First-principles data

Formula & Case & Theory & Remark & Result \\
\hline
Ge(100)-(2×1) with each dimer carrying SH on one atom and H on the other, SH always on the same side of the row & reaction S-H* + Si2Cl6 → S-Si(SiCl3)Cl2* + HCl (first ligand exchange; SiCl3 = trichlorosilyl), surface supercell of 1.28 nm² & r²SCAN+rVV10 & - & difference in zero-point energy between the transition state and the adsorbed state -0.02 eV; difference in zero-point energy between the transition state and the separated reactants -0.01 eV; change in zero-point energy on adsorption, before reaction 0.01 eV; change in the reaction energy on including ZPE, for separated reactants going to separated products -0.04 eV \\
β-Si3N4(0001) slab with 6.0 NH2 and 6.0 NH surface sites per nm² & reaction N-AlMeCl* + N2H4 → N-AlCl(NHNH2)* + CH4 (co-reactant's ligand exchange; following N-H* + AlMe2Cl → N-AlMeCl* + CH4; the grafted Al is bonded to one N and two NH2 of the surface), simulation cell of area 1.50 nm² & r²SCAN+rVV10 & - & ZPE(TS) − ZPE(adsorbed reactants) -0.11 eV; zero-point vibrational energy (ZPVE) correction to the transition state energy with respect to the isolated reactants -0.06 eV; ZPE contribution to the adsorption energy of the intact reactant 0.05 eV; reaction zero-point energy change ΔZPE (infinitely separated reactants to infinitely separated products) -0.02 eV \\
bare HfO2(-111) (monoclinic) & reaction MeOH → OMe* + H* (dissociative adsorption), simulation cell of area 1.31 nm² & r²SCAN+rVV10 & - & ZPE(TS) − ZPE(adsorbed reactants) -0.08 eV; zero-point vibrational energy (ZPVE) correction to the transition state energy with respect to the isolated reactants -0.06 eV; ZPE contribution to the adsorption energy of the intact reactant 0.02 eV; zero-point correction to the overall reaction energy from separated reactants to product 0.02 eV \\
zinc-blende-structure ZnS(110), clean & etch step *Zn + *SH + HCl(g) → *Zn-Cl + H2S(g) (HCl turning SH into H2S; once the site has reacted with 1 HCl), cell area 1.22 nm² & r²SCAN+rVV10 & - & ZPVE correction to the activation barrier from the adsorbed state -0.03 eV; ΔZPE‡ (separated reactants → TS) 0.00 eV; ZPVE correction to the adsorption energy before reaction 0.03 eV; zero-point correction to ΔE_r, non-interacting reactants to non-interacting products -0.02 eV \\
bare InAs(110) & etch step CH3F(g) → CH3 (on 1 As) + F (on 1 In) (CH3F breaking its C-F bond), 1.57 nm² cell & r²SCAN+rVV10 & - & change in zero-point energy from the adsorbed reactant to the transition state -0.04 eV; zero-point correction to the barrier measured from the separated reactants -0.01 eV; change in zero-point energy upon adsorption, before reaction 0.02 eV; zero-point energy difference, product minus isolated reactants -0.02 eV \\
hydroxylated α-Al2O3(0001) with 15.3 bridging OH/nm² & reaction O-H* + Cu(dmap)2 → O-Cu(dmap)* + Hdmap (first ligand exchange; dmap = 1-dimethylamino-2-propoxo), surface supercell of 1.37 nm² & r²SCAN+rVV10 & - & difference in zero-point energy between the transition state and the adsorbed state -0.10 eV; difference in zero-point energy between the transition state and the separated reactants -0.11 eV; change in zero-point energy on adsorption, before reaction -0.01 eV; change in the reaction energy on including ZPE, for separated reactants going to separated products 0.00 eV \\
α-cristobalite SiO2(101) with 4.9 single Si-OH groups per nm² & reaction O-Mn(iPr-amd)* + NH3 → O-Mn(NH2)* + HiPr-amd (co-reactant's ligand exchange; following O-H* + Mn(iPr-amd)2 → O-Mn(iPr-amd)* + HiPr-amd; the grafted Mn is bonded to one O and one OH of the surface; iPr-amd = N,N'-diisopropylacetamidinato), surface supercell of 1.63 nm² & r²SCAN+rVV10 & - & difference in zero-point energy between the transition state and the adsorbed state -0.13 eV; difference in zero-point energy between the transition state and the separated reactants -0.02 eV; change in zero-point energy on adsorption, before reaction 0.11 eV \\
clean Pt(111) & reaction Et* + H* → C2H6 (ligand's removal by adsorbed hydrogen; following C2H6 → Et* + H*), surface supercell of 1.07 nm² & r²SCAN+rVV10 & its electronic state is in doubt & zero-point vibrational energy correction to the barrier height 0.00 eV; zero-point vibrational energy (ZPVE) correction to the reaction energy for forming the separated products 0.13 eV \\
bare Ge(001)-2×1 surface & reaction Si2H6(g) → Si2H5* + H* (dissociative adsorption; Si2H5 goes to the P atom and H to the Ge atom) at the two atoms of one dimer (bare Ge and bare P), surface supercell of 2.56 nm² & r²SCAN+rVV10 & - & difference in zero-point energy between the transition state and the adsorbed state -0.04 eV; difference in zero-point energy between the transition state and the separated reactants -0.02 eV; change in zero-point energy on adsorption, before reaction 0.02 eV; zero-point vibrational contribution to the energy of reaction, with the separated reactants as the zero of energy and the product as the final state 0.03 eV \\
otherwise clean GaAs(001)-c(4×4)α & reaction Cl* + H* → HCl(g) (recombinative desorption) at the two atoms of one dimer (Ga-Cl and As-H), the dimer is the middle one of its block, 1.28 nm² cell & r²SCAN+rVV10 & - & zero-point vibrational energy correction to the barrier height -0.09 eV; zero-point vibrational energy (ZPVE) correction to the reaction energy for forming the separated products -0.05 eV \\